DFT results

According to MACE-MPA-0 (machine-learned potential), a neutral Ba vacancy in BaMgCuAs2 (I-4m2) (25-atom cell, from the pure elements) has a defect formation energy of 3.5 eV.
At the SevenNet-0 (machine-learned potential) level, V$_\text{O}$ (q = 0) in La$_{3}$SeO$_{3}$ (R$\bar{3}$) (28-atom supercell, referenced to the pure elements) shows a defect formation energy of 6.6 eV.
According to PBEsol, V$_\text{Zn}$ (q = 0) (site 3 of 4) in HfZr$_{2}$NbZn$_{8}$ (Cm) (36-atom supercell, referenced to the pure elements) has a defect formation energy of 2.1 eV.
At the PET-OMat-S+D3(BJ) (machine-learned potential) level, a neutral Cd vacancy (site 1 of 2) in CdZn2S3 (Cm) (36-atom cell, from the pure elements) shows a defect formation energy of 3.5 eV.